DFT results

GGA-PBEsol predicts that Ta2CoNi (space group Pmmm) (on the lattice of W2CoNi) has a density of states within about 0.2 eV of the Fermi energy of 0.827 states/eV per atom, an average electron speed at the Fermi level of 4.371 10⁵ m/s, a direction-averaged Drude plasma frequency of 6.522 eV and a bulk resistivity × MFP, directional mean of 6.204 10⁻¹⁶ Ω m².
GGA-PBE gives RhRu (space group P-3m1) a density of states within about 0.2 eV of the Fermi energy of 1.009 states/eV per atom, an average electron speed at the Fermi level of 4.551 10⁵ m/s, a direction-averaged Drude plasma frequency of 7.557 eV, an ω_p (basal plane) of 8.012 eV, a ħω_p,c of 6.551 eV and a bulk resistivity × MFP, directional mean of 4.896 10⁻¹⁶ Ω m².
GGA-PBEsol predicts that LiNi2Sn (space group Fm-3m) (in the unit cell of MgNi2Sn) has a density of states within about 0.2 eV of the Fermi energy of 0.684 states/eV per atom, an average electron speed at the Fermi level of 4.870 10⁵ m/s and a largest single-site spin moment (m_max) of 0.000 μB.
GGA-PBE gives niccolite (AsNi) (-1% equibiaxial strain in (11-20)) a density of states within about 0.2 eV of the Fermi energy of 0.590 states/eV per atom, an average electron speed at the Fermi level of 5.624 10⁵ m/s, an elastic strain energy of 1.743 meV per atom and a mean in-plane stress σ_∥ (positive = tensile) of -1.889 GPa.
GGA-PBEsol gives NiTa3 (space group Pm-3m) a density of states within about 0.2 eV of the Fermi energy of 1.156 states/eV per atom and an average electron speed at the Fermi level of 3.657 10⁵ m/s.
GGA-PBEsol predicts that C2TaV (space group P-6m2) (in the unit cell of TaNbC2) (remark: doubtful) has a density of states within about 0.2 eV of the Fermi energy of 0.835 states/eV per atom.
r²SCAN predicts that Mo2NbTi (space group Fm-3m) has a density of states within about 0.2 eV of the Fermi energy of 1.099 states/eV per atom, an average electron speed at the Fermi level of 5.144 10⁵ m/s, a direction-averaged Drude plasma frequency of 7.763 eV and a bulk resistivity × MFP, directional mean of 5.197 10⁻¹⁶ Ω m².
GGA-PBE predicts that LiGaSb (space group P63/mmc) has a density of states within about 0.2 eV of the Fermi energy of 0.202 states/eV per atom.
GGA-PBE gives cubic NZr (under an applied pressure of 16 GPa) a density of states within about 0.2 eV of the Fermi energy of 0.313 states/eV per atom and an average electron speed at the Fermi level of 10.71 10⁵ m/s.
GGA-PBEsol gives hcp Lu a density of states within about 0.2 eV of the Fermi energy of 1.586 states/eV per atom, an average electron speed at the Fermi level of 3.337 10⁵ m/s, an isotropic shear modulus μ (Hill approximation) of 35.84 GPa, an aggregate Young's modulus Y (VRH) of 86.94 GPa, an elastic tensor component C11 of 99.87 GPa and an elastic tensor component C12 of 29.48 GPa. Measurements on it find a shear modulus of 27.2 GPa (hcp), a Young's modulus of 68.4 GPa (hcp, 300 K), a C11 of 86.23 GPa (hcp, single crystal, 300 K, adiabatic) and a C12 of 32 GPa (single crystal).
GGA-PBE predicts that AlMoRu2 (space group P4/mmm) (in the unit cell of TiRu2Al) has a density of states within about 0.2 eV of the Fermi energy of 0.665 states/eV per atom and an average electron speed at the Fermi level of 3.792 10⁵ m/s.
r²SCAN+rVV10 predicts that full-Heusler Pd2SnTi has a density of states within about 0.2 eV of the Fermi energy of 0.582 states/eV per atom and an average electron speed at the Fermi level of 3.719 10⁵ m/s.